formula  space group  system  method  mean electron mass [electron masses]  expt.
ordered Sn0.5Si0.5O2  P2_1, #4  -  r²SCAN  0.59  -
titanium oxide (TiO2)  P6_422, #181  -3% biaxial strain in (0001), no Poisson relaxation  PBEsol  1.21  unstrained TiO2 (anatase, I41/amd): electron mass = 1 m_e (smallest effective mass, slightly oxygen-deficient)
H2CdTiO4  Pm, #6  -  PBEsol  1.59  -
YGaAlN3  Imm2  on the lattice of InGaAlN3  PBEsol  0.42  -
Ge3Si3N8  Pm  -1.5% biaxial strain in the (001) plane  r²SCAN  0.37  -
Zn5Se2Te3  R3m  +2% biaxial strain in the (10-10) plane, other dimensions held  PBE  0.06  -
Hf3Si3N8  C2, #5  -  PBEsol  0.62  -
GeSiN2O  Cm, #8  -  PBE  0.45  -